{"formula": "Fe3Al2Ge4", "sg": "Cmcm", "xc": "PBEsol+DMFT at 600 K with a fixed double counting, paramagnetic", "gap in the paramagnetic DMFT spectral function [eV]": 0.0, "mass enhancement m*/m from DFT+DMFT": 1.50, "DMFT Sommerfeld coefficient C_el/T per formula unit [mJ/(mol K²)]": 20.7, "DMFT local moment μ_loc (instantaneous) [μB]": 1.771, "local magnetic moment at long times in dynamical mean-field theory [μB]": 0.43}
{"formula": "orthorhombic GdTiO3", "xc": "r2SCAN+DMFT at 600 K with a fixed double counting", "DMFT magnetic-ion character of the band-edge states (lesser of the two edge values, 0 if there is no gap or a broad band defines it) [%]": 84}
{"formula": "SrYScTe4", "sg": "P2/m", "xc": "derived from the RPA on the volume (on r2SCAN's orbitals)", "density calculated in the random-phase approximation [g cm⁻³]": 5.12}
{"formula": "NbRh4Pt4", "sg": "I4/mmm", "case": "(110) surface", "xc": "r2SCAN", "electron work function [eV]": 5.09}
{"formula": "Ra2Ag2O5 (radium silver oxide)", "sg": "Pna21, orthorhombic", "xc": "r2SCAN+U+rVV10", "bulk modulus K [GPa]": 37}
{"formula": "Cr(BF4)F", "sg": "C2/c", "xc": "r2SCAN+U", "remark": "the magnetic order is undecided", "largest atomic magnetic moment [μB]": 3.10, "saturation magnetisation μ_0M_s [T]": 0.49, "energy of the lowest non-ferromagnetic order relative to the ferromagnetic state [meV per magnetic atom]": 0.0}
{"formula": "Ti4ZnGa5", "sg": "P4/m", "case": "(120) surface", "xc": "r2SCAN", "E_surf [J/m^2]": 1.59}
{"formula": "Cr6O11", "sg": "P-1", "xc": "r2SCANh", "calculated band gap [eV]": 0.00}
{"formula": "karrooite (MgTi2O5)", "sg": "Cmcm, orthorhombic", "xc": "HSE06", "magnetization M [Bohr magnetons per atom]": 0.00}
{"formula": "FeSbO4", "sg": "I41md, tetragonal", "xc": "r2SCAN+U with spin-orbit coupling", "magnetic canting angle θ [°]": 0.00, "net canted moment per magnetic ion [μB]": 0.000}
{"formula": "B4C", "sg": "Cm, monoclinic", "xc": "AFQMC on the volume (with the RPA's size correction)", "AFQMC bulk modulus [GPa]": 237.5, "AFQMC equilibrium volume [Å³ per atom]": 7.22, "auxiliary-field quantum Monte Carlo correction to the volume [%]": 0.0, "observed": "B4C (R-3m): bulk modulus 247 GPa"}
{"formula": "MgZrO3 (magnesium zirconium oxide)", "sg": "R-3, rhombohedral", "case": "(01-15) face", "xc": "r2SCAN", "E_surf [J/m^2]": 1.27}
{"formula": "Pb4Hf3TeO13", "sg": "R3m, rhombohedral", "case": "(11-20) face", "xc": "r2SCAN", "E_surf [J/m^2]": 1.18}
{"formula": "Sc3RhO6", "sg": "R-3", "case": "(0001) surface", "xc": "r2SCAN", "E_surf [J/m^2]": 1.57}
{"formula": "LiCoMnO4 (lithium cobalt manganese oxide)", "sg": "Imma, orthorhombic", "xc": "r2SCAN", "largest atomic magnetic moment [μB]": 2.54, "saturation magnetisation μ_0M_s [T]": 0.00, "energy of the lowest non-ferromagnetic order relative to the ferromagnetic state [meV per magnetic atom]": -3}
{"formula": "Ti-Mo-Rh compound Ti3MoRh", "sg": "Cmcm, orthorhombic", "case": "(001) face", "xc": "r2SCAN", "E_surf [J/m^2]": 2.23}
{"formula": "ordered Ge0.75Si0.25Te", "sg": "Pm-3m, cubic", "case": "(100) face", "xc": "r2SCAN+rVV10", "E_surf [J/m^2]": 0.35}
{"formula": "Sr3Y4O9 (strontium yttrium oxide)", "sg": "R32, rhombohedral", "xc": "r2SCAN+rVV10", "shear elastic modulus [GPa]": 51, "modulus of elasticity in tension [GPa]": 135}
{"formula": "Rb-Hg-Bi compound Rb3Hg4Bi2", "sg": "C2/m, monoclinic", "case": "temperature: 300", "xc": "Boltzmann equation in r2SCAN+rVV10", "average frequency-normalised phonon linewidth at 300 K (Boltzmann transport, r2SCAN) [%]": 5.60}
{"formula": "K2Ca3Br8 (potassium calcium bromide)", "sg": "C2/m, monoclinic", "xc": "r2SCAN+rVV10", "density [g cm⁻³]": 3.00, "formation energy ΔE_cp relative to the most competing phases [meV atom⁻¹]": 25, "atomization energy per atom [eV/atom]": 3.76}
{"formula": "HfCo2B2 (hafnium cobalt boride)", "sg": "I4/mmm, tetragonal", "xc": "the RPA on the volume (on r2SCAN's orbitals)", "RPA equilibrium volume [Å³ per atom]": 10.12}
{"formula": "Zr3Te2", "sg": "I4/mmm", "xc": "r2SCAN+rVV10", "formation energy from the elements [eV/atom]": -0.85}
{"formula": "Mn4FeGe3 (manganese iron germanide)", "sg": "P-31m, trigonal", "xc": "r2SCAN", "bulk modulus K [GPa]": 108}
{"formula": "MgZr6O12 (magnesium zirconium oxide)", "sg": "R-3, rhombohedral", "xc": "r2SCAN", "V/N [Å³ per atom]": 11.7}
{"formula": "La3MoO6 (lanthanum molybdenum oxide)", "sg": "R-3, rhombohedral", "xc": "r2SCAN+U", "formation energy from the elements [eV/atom]": -3.32}
{"formula": "calcite-type SrCO3", "xc": "derived from diffusion Monte Carlo on cohesion (with LDA's fixed nodes) and from the RPA on formation and cohesion (on r2SCAN's orbitals)", "RPA underbinding in the cohesive energy [eV/atom]": 0.34}
{"formula": "trigonal Mg3As2", "xc": "r2SCAN", "calculated band gap [eV]": 1.42, "observed": "Mg3As2 (cubic, Ia-3): band gap 2.6 eV"}
{"formula": "HfMoN (hafnium molybdenum nitride)", "sg": "P4/nmm, tetragonal", "xc": "r2SCAN", "shear elastic modulus [GPa]": 157, "modulus of elasticity in tension [GPa]": 394}
{"formula": "Cr3GaN (chromium gallium nitride)", "sg": "P-4m2, tetragonal", "xc": "r2SCAN", "shear elastic modulus [GPa]": 68, "modulus of elasticity in tension [GPa]": 173}
{"formula": "Ag2F5 (silver fluoride)", "sg": "P-1, triclinic", "case": "(10-2) face", "xc": "r2SCAN", "VBM depth below vacuum [eV]": 8.54}
{"formula": "NiVO4 (nickel vanadium oxide)", "sg": "C2/c, monoclinic", "xc": "r2SCAN", "largest atomic magnetic moment [μB]": 0.89, "saturation magnetisation μ_0M_s [T]": 0.00, "energy of the lowest non-ferromagnetic order relative to the ferromagnetic state [meV per magnetic atom]": -2}
{"formula": "O3-LiCrO2", "xc": "HSE06", "elastic modulus E at the HSE06 level [GPa]": 213, "HSE06 shear modulus G [GPa]": 85, "HSE06 bulk modulus [GPa]": 141, "specific stiffness (E/ρ) [GPa cm³/g]": 49.0, "observed": "bulk modulus 161 GPa"}